Simulation summary

We ran RPBE//rev-vdW-DF2 on NH2NH adsorbed on the (10-15) face of ruthenium already covered with 1.8 cyclopentadienyl ligands per square nanometer (1.69 nm² cell) (remark: the same calculation in rev-vdW-DF2 missed its lab check on clean surfaces; the clean surface was searched harder than the layer; the clean surface's cell may differ in width) and found that its adsorption energy penalty vs. the clean surface (positive = weaker binding) is 0.28 eV.

When NO adsorbed on Mo(110) precovered with 1.7 C6H6 per nm² (1.75 nm² cell) is calculated with rev-vdW-DF2 (remark: this method missed its lab check on clean surfaces; the clean surface's cell may differ in width), the adsorption energy penalty vs. the clean surface (positive = weaker binding) is -0.14 eV.